First-principles data

Q: What does r2SCAN+rVV10 give for Al1 Ir2 Y1 Zr1 in I-4m2, no. 119?
A: The V/N is 20 Å3/atom.